DFT results

SCAN run on MnO₂ (Pnnm) finished: net magnetization = 0.0 μB per atom
optB86b-vdW run on Pt₃S₂Te₂Se₂, two-dimensional structure, -1% in-plane biaxial strain finished: electron affinity = 4.5 eV
BLYP run on Co₂Al₃ (I4/mmm) finished: net magnetization = 0.2 μB per atom
DFT (PBEsol) run on AgF₂H (R3̄m) finished: Voigt–Reuss–Hill shear modulus = 2.96 GPa, VRH-averaged elastic modulus E = 8.70 GPa, elastic constant C11 = 46.68 GPa, elastic constant C12 = 41.50 GPa, elastic constant C13 = 49.54 GPa
DFT (PBEsol) run on Fe₃PtNi₄ (Pmmm), +1% strain along [100], no Poisson relaxation finished: ⟨d_NN⟩ = 2.491 Å, shortest center-to-vertex distance in the Ni coordination polyhedron = 2.479 Å, longest Ni bond length in the first coordination shell = 2.583 Å
PBEsol+DMFT run on MnPt2Li (Fm-3m) (remark: not the ground state) finished: largest persistent d-electron local moment in the paramagnet = 3.912 Bohr magnetons, maximum equal-time d-shell moment = 4.022 Bohr magnetons
r2SCAN meta-GGA run on Y₂InGaAl₃P₇ (Cm) finished: ρ_calc = 3.281 g/cm³, ⟨d_NN⟩ = 2.429 Å, cell length a = 18.11 Å, unit-cell parameter b = 4.027 Å, lattice constant c = 9.865 Å, lattice angle β of the conventional cell = 111.8 deg
TPSS run on InAs (P-6m2) finished: N(E) within ~0.2 eV of E_F = 0.541 states/eV per atom
MS2 run on HfGeSe4 (I41/a) finished: N(E) within ~0.4 eV of E_F = 0.215 states/eV per atom
SevenNet-0 (machine-learned potential) run on B2 CoAl (Pm-3m) finished: mean atomic volume = 12 A^3/atom
DFT (PBEsol) run on alpha-ThSi2-type LaSi₂ (remark: without LO-TO splitting) finished: top zone-centre optical mode = 410 cm-1
DFT (PBEsol) run on FeCo3Au3 (Cm), +3% uniaxial strain along [100] finished: N(E) within ~0.2 eV of E_F = 0.852 states/eV per atom, near-E_F spin polarization = -61.46 %, maximum site-projected spin moment = 2.750 Bohr magnetons, E(ε) − E(0) = 3.279 meV/atom, σ_uniaxial (tensile > 0) = 2.737 GPa